Simulation summary

Compound; Space group; Functional; Average QTAIM atomic volume of Sc [Å^3]; Average QTAIM atomic volume of V [Å^3]; Average QTAIM atomic volume of Co [Å^3]
ScVCo; Imma, #74; DFT-r2SCAN; 11.0; 14.5; 18.7